Calculated properties

DFT (PBEsol) predicts that ordered Mg₀.₅Zn₀.₅Sc₂N₂F₂ (F-43m) (remark: doubtful: it includes the strain energy of another functional's geometry) has an energy of mixing from MgSc2N2F2 and ZnSc2N2F2 in the F-43m structure of -62.37 meV/atom.